| crystal | space group | theory | result |
|---|---|---|---|
| intermetallic Y6Pt2Sn | #71 | r2SCAN meta-GGA | average partial charge on yttrium by Bader partitioning 1.24 e; average partial charge on platinum by Bader partitioning -2.58 e; average partial charge on tin by Bader partitioning -2.25 e |
| Pb4I3Br5 | #156 | r2SCAN+rVV10 | average partial charge on lead by Bader partitioning 1.12 e; average partial charge on iodine by Bader partitioning -0.49 e; average partial charge on bromine by Bader partitioning -0.60 e |
| Li2Ca3BiO6 (lithium calcium bismuth oxide) | #12 | r2SCAN meta-GGA | average partial charge on lithium by Bader partitioning 0.91 e; average partial charge on calcium by Bader partitioning 1.53 e; average partial charge on bismuth by Bader partitioning 2.04 e; average partial charge on oxygen by Bader partitioning -1.41 e |
| Li2U4W4O25 (lithium uranium tungsten oxide) | #15 | r2SCAN meta-GGA | average partial charge on lithium by Bader partitioning 0.92 e; average partial charge on uranium by Bader partitioning 3.09 e; average partial charge on tungsten by Bader partitioning 3.09 e; average partial charge on oxygen by Bader partitioning -1.06 e |